Calculations on a Zn atom (bonded to 4 O; 3.38 Å from the defect) at an O vacancy (charge +2; the missing O was bonded to 3 In; nearest metals In at 2.4 Å, In at 2.6 Å, In at 2.9 Å, In at 2.9 Å and Zn at 3.2 Å) in a-InGaZnO (In:Ga:Zn = 10:1:1) with DFT-r2SCAN (remark: such values missed their lab check; a learned potential made the glass) yield an electric quadrupole interaction constant C_Q(⁶⁷Zn) of 35.8 MHz and a quadrupolar asymmetry of 0.30.
Calculations on a Zn atom (bonded to 4 O; 3.23 Å from the defect) at an O vacancy (charge 0; the missing O was bonded to 1 In, 1 Ga and 1 Zn; nearest metals Ga at 1.4 Å, In at 1.8 Å, Zn at 2.4 Å, Zn at 3.2 Å and Zn at 3.3 Å) in amorphous In-Ga-Zn oxide (In:Ga:Zn = 1:1:2) with HSE06 on r²SCAN geometries (remark: such values missed their lab check; a learned potential made the glass; the sign means little, as η is near 1) yield an electric quadrupole interaction constant C_Q(⁶⁷Zn) of -31.3 MHz.
Calculations on a Zn atom (bonded to 4 O; 2.37 Å from the defect) at an O vacancy holding two H (charge +2; as one H on metal and a hydroxyl; the missing O was bonded to 1 In, 1 Ga and 1 Zn; nearest metals Ga at 1.8 Å, In at 2.4 Å, Zn at 2.5 Å, Zn at 3.0 Å and Ga at 3.6 Å) in a-InGaZnO4 with HSE06 on r²SCAN geometries (remark: such values missed their lab check; a learned potential made the glass; the sign means little, as η is near 1) yield an electric quadrupole interaction constant C_Q(⁶⁷Zn) of -43.6 MHz.
Calculations on a Zn atom (bonded to 4 O at 1.93 to 1.99 Å) in a-InGaZnO (In:Ga:Zn = 4:2:3) (pristine, quenched model 6) with DFT-r2SCAN (remark: such values missed their lab check; a learned potential made the glass; the sign means little, as η is near 1) yield an electric quadrupole interaction constant C_Q(⁶⁷Zn) of -6.1 MHz and a quadrupolar asymmetry of 0.96.
Calculations on a Zn atom (bonded to 4 O; 2.79 Å from the defect) at an O vacancy (charge +2; the missing O was bonded to 4 Zn; nearest metals Zn at 2.0 Å, Zn at 2.1 Å, Zn at 2.2 Å, Zn at 2.8 Å and Zn at 3.3 Å) in a-InGaZnO (In:Ga:Zn = 1:1:4) with DFT-r2SCAN (remark: such values missed their lab check; a learned potential made the glass) yield an electric quadrupole interaction constant C_Q(⁶⁷Zn) of 17.3 MHz and a quadrupolar asymmetry of 0.89.
Calculations on a Zn atom (bonded to 4 O at 1.93 to 1.97 Å) in amorphous indium-zinc oxide (1:3 In:Zn) (pristine, quenched model 1) with DFT-r2SCAN (remark: such values missed their lab check; a learned potential made the glass) yield an electric quadrupole interaction constant C_Q(⁶⁷Zn) of -11.6 MHz and a quadrupolar asymmetry of 0.49.
Calculations on a Zn atom (bonded to 4 O at 1.92 to 2.13 Å) in amorphous gallium-zinc oxide (1:2 Ga:Zn) (pristine, quenched model 1) with HSE06 on r²SCAN geometries (remark: such values missed their lab check; a learned potential made the glass) yield an electric quadrupole interaction constant C_Q(⁶⁷Zn) of 23.6 MHz.
Calculations on a Zn atom (bonded to 4 O at 1.91 to 2.06 Å) in amorphous indium-zinc oxide (1:1 In:Zn) (pristine, quenched model 4) with LAK on r²SCAN geometries (remark: such values missed their lab check; a learned potential made the glass) yield an electric quadrupole interaction constant C_Q(⁶⁷Zn) of 22.8 MHz.
Calculations on a Zn atom (bonded to 3 O; 3.62 Å from the defect) at an O vacancy holding one H (charge +1; as H on metal; the missing O was bonded to 3 In and 1 Zn; nearest metals Zn at 1.9 Å, In at 2.1 Å, In at 2.5 Å, In at 2.6 Å and Zn at 3.5 Å) in amorphous In-Ga-Zn oxide (In:Ga:Zn = 2:1:1) with LAK on r²SCAN geometries (remark: such values missed their lab check; a learned potential made the glass) yield an electric quadrupole interaction constant C_Q(⁶⁷Zn) of 57.7 MHz.
Calculations on a Zn atom (bonded to 4 O; 2.82 Å from the defect) at interstitial H (charge -1; as H on metal; nearest metals In at 1.8 Å, Zn at 1.8 Å, In at 2.8 Å, Zn at 2.8 Å and Zn at 3.0 Å) in a-InGaZnO (In:Ga:Zn = 3:1:2) with LAK on r²SCAN geometries (remark: such values missed their lab check; a learned potential made the glass; usually not the lowest form at this charge; includes a lasting rearrangement of the glass) yield an electric quadrupole interaction constant C_Q(⁶⁷Zn) of -16.9 MHz.
Calculations on a Zn atom (bonded to 4 O; 3.58 Å from the defect) at interstitial H (charge -1; as a hydroxyl; nearest metals Ga at 2.4 Å, Zn at 2.5 Å, Zn at 2.6 Å, Zn at 2.7 Å and Ga at 2.9 Å) in a-InGaZnO (In:Ga:Zn = 1:3:6) with DFT-r2SCAN (remark: such values missed their lab check; a learned potential made the glass; metals trap two of the electrons, and in HSE06 such forms are almost never as stable as charge +1; includes a lasting rearrangement of the glass) yield an electric quadrupole interaction constant C_Q(⁶⁷Zn) of -22.1 MHz and a quadrupolar asymmetry of 0.85.
Calculations on a Zn atom (bonded to 4 O at 1.93 to 2.11 Å) in amorphous indium-zinc oxide (1:2 In:Zn) (pristine, quenched model 2) with LAK on r²SCAN geometries (remark: such values missed their lab check; a learned potential made the glass) yield an electric quadrupole interaction constant C_Q(⁶⁷Zn) of 16.7 MHz.